the aqueous cleavage of the Si-Si bond of Si(GeH3)(SiH3)(OH)-SiH3 (a cluster model of SiGe) by F⁻ (3 further explicit waters, etchant at 1 mol/L, associative path) was studied in LC-ωPBE-D3(BJ)/SMD//B3LYP-D4 (remark: this method missed its lab check; in ωB97M-V/SMD it lies below a neighboring minimum, so is no barrier from that side), where its TS3 free energy referenced to the free reactants (H transfer, 25 °C) equals 71.1 kJ/mol.

Within HSE06-D3(BJ)//r2SCAN+rVV10, the etch step (*N)SiF3 + HCl(g) → *NH + SiClF3(g) (HCl breaking the last Si-N back bond; once the site has reacted with 2 HF) on β-Si3N4(0001) slab capped with 6.0 OH/nm² and 6.0 NH/nm² (A_cell = 1.50 nm²) (remark: one edge is a state of the slab's back; the reference surface relaxed to a lower form; the surface is metastable, as it has a lower form) is found to have a calculated electronic gap of the starting thin slab model, counting surface states of 5.02 eV, an E_HOMO − E_vac of the slab before reaction of -7.38 eV, an energy of the lowest unoccupied state of the initial slab, referenced to vacuum of -2.36 eV, a calculated band gap Eg of the thin slab after reaction (surface states included, any gas-phase product removed) of 5.02 eV, an E_HOMO − E_vac of the slab (after the step, any gaseous product desorbed) of -7.07 eV and a vacuum-referenced energy of the slab's lowest unoccupied state after reaction and desorption of any volatile product of -2.05 eV.

The reaction Ru(tmm)(CO)3 → Ru(tmm)(CO)2* + CO* (Ru(tmm)(CO)3 = tricarbonyl(trimethylenemethane)ruthenium) at a full inhibitor layer of diethyl sulfide (bound by Et2S → C4H9S* + ½ H2; 2.7 per nm²), less one molecule per cell, on bare Cu(111) surface (in-plane cell area 1.48 nm²) was studied in r2SCAN+rVV10 (remark: the inhibitors move aside, over an unknown barrier), where its atoms-in-molecules (AIM) charge of the reacting Cu atom at the transition state equals 0.14 e, its atoms-in-molecules (AIM) charge of the reacting Ru atom at the transition state equals 0.63 e and its atoms-in-molecules (AIM) charge of the reacting C atom at the transition state equals 0.71 e.

wurtzite-structure ZnO with 16.7% of its cation sites occupied by Mg ((0001) film, εxx = εyy = -2%, single SQS cell (Zn40Mg8O48), lowest unconstrained switching pathway found, 48 f.u. switched) was studied in DFT-LDA (remark: not checked against measurements), where its ferroelectric switching barrier equals 72.0 meV per formula unit.

gaseous TaCl3⁻ (quartet, anion of: tantalum trichloride) was studied in ωB97X-D3(BJ) (remark: a ground state's spin is unsure), where its distance from central Ta to ligand Cl equals 2.388 Å and its Cl–Ta–Cl angle equals 120 deg.

Within HSE06 on r2SCAN+rVV10 geometries, wurtzite-structure AlN containing 25 at.% magnesium and 12.5 at.% tantalum relative to total cations ((0001) film, εxx = εyy = +2%, single SQS cell (Al30Mg12Ta6N48), lowest unconstrained switching pathway found, 48 f.u. switched) (remark: not checked against measurements) is found to have a ferroelectric switching barrier of 51.0 meV per formula unit.

The reaction Br* + H* → HBr(g) (recombinative desorption) at the two atoms of one dimer (Si-Br and Si-H) on otherwise clean Si(001)-2×1 (2.36 nm² cell) was studied in r2SCAN+rVV10 (remark: not checked against measurements), where its reaction energy to the separated products equals 3.00 eV.

Within r²SCAN, the F interstitial adjacent to the F interstitial (F_{i}–F_{i}) in germanium-I (at the measured lattice, charge 0, atom: F with 2 Ge at 1.94 to 2.15 Å and 1 F at 2.31 Å, part of the defect) is found to have a ground-state partial charge on fluorine from Bader analysis of -0.77 e.

Within HSE06-D3//r2SCAN+rVV10, MoF6 bound to hydroxylated monoclinic HfO2(-111), areal OH densities: terminal 2.3/nm², bridging 2.3/nm² (not dissociated, surface concentration 0.76E14 cm-2) (remark: not checked against measurements; partly dissociated, with a bond stretched by over 18%) is found to have an E_slab+ads − E_slab − E_ads,free of -2.52 eV.

Within r²SCAN, wurtzite-structure AlN with 16.7% of its cation sites occupied by B (0 GPa, one Al40B8N48 quasirandom supercell, lowest of the unconstrained ferroelectric switching paths found, 48 formula units) (remark: not checked against measurements) is found to have a ferroelectric switching barrier of 77.7 meV per formula unit.

Within r2SCAN+rVV10, the P21/c monoclinic phase of HfO2 with Ce dopants occupying 6.25% of cation sites (coherent with the (001) plane of the polar phase at -1% biaxial strain, in its own most stable orientation, one SQS supercell (Hf30Ce2O64)) is found to have a CN_eff(Ce) of 6.6, a mean bond length of cerium atoms of 2.236 Å, a CN_eff(Hf) of 6.7, a mean bond length of hafnium atoms of 2.119 Å, a CN_eff(O) of 3.4 and a mean bond length of oxygen atoms of 2.125 Å.

The reaction C3H9OSi* + H2O → C3H10OSi + OH* at a full inhibitor layer of (dimethylamino)trimethylsilane (bound by SiMe3(NMe2) + H* → SiC3H9* + C2H7N; 2.7 per nm²) on model native oxide of Mo: a-MoO3, 4.1 OH nm⁻² (in-plane cell area 1.46 nm²) was studied in optB88-vdW//r2SCAN+rVV10 (remark: r2SCAN+rVV10 missed its lab check on layers' densities and losses; a higher saddle may lie on the way; one patch of a glass that a learned potential made), where its activation barrier relative to the adsorbed state equals 0.55 eV and its energy of the transition state with respect to the separated reactants equals 0.13 eV.

The band of the Hf-O stretch of O bonded to Hf and Si (mixed with the O-Si stretch of SiH3 bonded to O; one mode per cell) at the reacting site after the step Hf-O-H* + SiH3(NiPr2) → Hf-O-SiH3* + HNiPr2 (earlier: HfCl4 binds at O-H and loses Cl as HCl, then H2O replaces the grafted group's Cl with OH, releasing HCl (three times)) on Q³ α-cristobalite SiO2(101) surface (4.9 SiOH nm⁻²) (1.6 nm² per periodic cell) was studied in r2SCAN+rVV10 (remark: not checked against measurements; the product may have lower forms; less sure, as it couples to atoms that were held), where its out-of-plane IR intensity per cell equals 47 km/mol.

Si substituting for Al in a stack of amorphous Al2O3 sandwiched between TaN(001) electrodes, with 4.8 nm⁻² of excess O (2.9 Å from the electrode's outer plane at interface 1, at a site bonded to 4 O, 8.0×10¹³ per cm²) was studied in GGA-PBEsol (remark: one site in one model; includes a wider rearrangement of the stack; not checked against measurements), where its formation energy at the electrode's Fermi level (against Si and fcc Al) equals 1.35 eV.

the gas-phase dissociative ionization e⁻ + Sb(OMe)3 → Sb(OMe)2 + OCH3⁺ (rearranged) + 2 e⁻ was studied in r2SCAN-D4//ωB97X-D3(BJ) (remark: not checked against measurements), where its thermochemical threshold at 0 K equals 10.47 eV.

An O vacancy (charge +1; the missing O was bonded to 1 Ga and 2 Zn; nearest metals Ga at 1.8 Å, Zn at 2.0 Å, Zn at 2.8 Å, Zn at 3.0 Å and Zn at 3.3 Å) in amorphous In-Ga-Zn oxide (In:Ga:Zn = 2:1:1) was studied in LAK on r2SCAN geometries (remark: not checked against measurements; a learned potential made the glass; this form is never the stable one in HSE06), where its overall ESR hyperfine broadening from In, Ga and H nuclei (standard deviation σ) equals 92.5 mT, its overall ESR hyperfine broadening from In, Ga and H nuclei (standard deviation σ, single dominant nucleus excluded) equals 8.4 mT and its spin PR (fraction of the ~170-atom supercell) equals 0.033.